First-principles data

[PBEsol+U] chalcopyrite CuTlSe2: calculated band gap = 0.00 eV
[r²SCAN+D3(BJ)] RhCuTe4 [P2/m, monoclinic], +0.8% [100] uniaxial strain: calculated band gap = 0.00 eV
[HSE06+D3(BJ)] Sn3S3Se2Te [R3]: calculated band gap = 1.11 eV
[HSE] LiTaTe2 [P63/mmc, hexagonal]: calculated band gap = 0.89 eV
[HSE06+D3(BJ)] LiCuHfBr6 [R3, rhombohedral], strained +1.5% in shear between [1-100] and [0001]: calculated band gap = 3.35 eV
[HSE] WCoAl5 [P4/mmm]: calculated band gap = 0.00 eV
[HSE] TaNi2Al3 [P4/mmm, tetragonal]: calculated band gap = 0.00 eV
[GGA-PBEsol] CaPbMo2O8 [I-4, tetragonal]: calculated band gap = 2.67 eV
[mBEEF] CsLiH2 [R3m, rhombohedral]: calculated band gap = 3.12 eV
[HSE] Cu2YGaSe4 [I-42m], on the lattice of Cu2InGaSe4: calculated band gap = 2.17 eV
[r²SCAN] BaCu2S2 [I41/amd, tetragonal], under biaxial strain of -3% in the (001) plane, other dimensions fixed: calculated band gap = 1.73 eV [measured: unstrained BaCu2S2 (phase not stated): band gap 2.3 eV]
[SG4] Hf2ZrPt3Ni3Zn3 [Imm2, orthorhombic]: calculated band gap = 0.00 eV
[HSE] CaAg4Au [R3m]: calculated band gap = 0.00 eV
[HLE17] zincblende SiGe: calculated band gap = 1.31 eV [measured: Si0.5Ge0.5 (alloy, amorphous): optical gap 1.43 eV (film, hydrogenated a-Si,Ge:H, about 50 at.% Ge, magnetron sputtered, Tauc plot)]
[GLLB-SC] Sr6N2BiSb [Fm-3m, cubic]: calculated band gap = 1.54 eV
[HSE06+D3(BJ)] TiPt2S3Se3 [Cm, monoclinic]: calculated band gap = 1.13 eV